{"formula": "a-Mo–W–B–N (44 at.% Mo, 6 at.% W, 40 at.% B and 10 at.% N)", "xc": "DFT-r2SCAN", "remark": "a learned potential made the glass", "ρ [g/cm^3]": 8.864, "bond length (mean) [Å]": 2.469, "ΔE_form [eV/atom]": -0.118}
{"formula": "amorphous Ge29Se45.4S25.6", "xc": "r2SCAN+D3", "remark": "a learned potential made the glass", "energy of formation per atom [eV/atom]": -0.188}
{"formula": "a-GeSbSeS (atomic ratio Ge:Sb:Se:S = 20:20:10:50)", "xc": "DFT-r2SCAN", "remark": "a learned potential made the glass", "static relative permittivity": 12.8}
{"formula": "a-SiPKOx (Si:P:K = 55:30:15)", "xc": "DFT-r2SCAN", "remark": "a learned potential made the glass", "static relative permittivity": 4.77}
{"formula": "a-Ge–Sb–Se (7 at.% Ge, 25 at.% Sb and 68 at.% Se)", "xc": "r2SCAN+rVV10", "remark": "a learned potential made the glass", "ρ [g/cm^3]": 4.868, "Young's modulus [GPa]": 17.7, "mean coordination number (MCN)": 2.49, "bond length (mean) [Å]": 2.551, "ΔE_form [eV/atom]": -0.139}
{"formula": "a-Sb–Se (45 at.% Sb and 55 at.% Se)", "xc": "r2SCAN+rVV10", "remark": "a learned potential made the glass", "ρ [g/cm^3]": 5.269, "Young's modulus [GPa]": 19.0, "mean coordination number (MCN)": 2.57, "bond length (mean) [Å]": 2.669, "ΔE_form [eV/atom]": -0.155}
{"formula": "a-Si–As–Se–S (8 at.% Si, 27 at.% As, 17 at.% Se and 48 at.% S)", "xc": "r2SCAN with HSE06's shift", "remark": "a learned potential made the glass; this method failed a lab check: Tauc gap, between like materials", "calculated Tauc optical gap [eV]": 2.16}
{"formula": "a-Si-Al-Y-O-N (cation ratio Si:Al:Y = 79:13:8, N/(N+O) = 0.35)", "xc": "r2SCAN+rVV10", "remark": "a learned potential made the glass", "ρ [g/cm^3]": 2.857, "Young's modulus [GPa]": 115, "average number of nearest neighbors per cation": 4.19, "bond length (mean) [Å]": 1.780, "ΔE_form [eV/atom]": -2.31}
{"formula": "a-As–Sb–P–Te (10 at.% As, 45 at.% Sb, 15 at.% P and 30 at.% Te)", "xc": "r2SCAN+rVV10", "remark": "a learned potential made the glass", "ρ [g/cm^3]": 5.648, "Young's modulus [GPa]": 27.7, "mean coordination number (MCN)": 2.83, "bond length (mean) [Å]": 2.753, "ΔE_form [eV/atom]": 0.0770}
{"formula": "amorphous As5S70Te20Se5", "xc": "r2SCAN with HSE06's shift", "remark": "a learned potential made the glass", "n(1550 nm)": 2.730}
{"formula": "a-LaNbTaHfOx (La:Nb:Ta:Hf = 41:29:21:9)", "xc": "DFT-r2SCAN", "remark": "a learned potential made the glass", "static relative permittivity": 23.0}
{"formula": "a-GeTeSe (atomic ratio Ge:Te:Se = 30:20:50)", "xc": "r2SCAN+rVV10", "remark": "a learned potential made the glass", "ρ [g/cm^3]": 4.541, "Young's modulus [GPa]": 17.4, "mean coordination number (MCN)": 2.61, "ΔE_form [eV/atom]": -0.131}
{"formula": "amorphous Si64Al36 oxynitride with 14% N", "xc": "r2SCAN with HSE06's shift", "remark": "a learned potential made the glass", "calculated Tauc optical gap [eV]": 6.12, "n(633 nm)": 1.603}
{"formula": "amorphous hafnium titanium zirconium oxide (Ti/(Hf+Ti+Zr) = 0.29, Zr/(Hf+Ti+Zr) = 0.05)", "xc": "r2SCAN with HSE06's shift", "remark": "a learned potential made the glass", "calculated Tauc optical gap [eV]": 4.36, "n(633 nm)": 2.178}
{"formula": "a-SiAlPOx (Si:Al:P = 52:29:19)", "xc": "r2SCAN with HSE06's shift", "remark": "a learned potential made the glass", "calculated Tauc optical gap [eV]": 7.16, "n(633 nm)": 1.496}
{"formula": "a-Ge–Si–S (39 at.% Ge, 11 at.% Si and 50 at.% S)", "xc": "r2SCAN with HSE06's shift", "remark": "a learned potential made the glass; this method failed a lab check: Tauc gap, between like materials", "calculated Tauc optical gap [eV]": 1.01}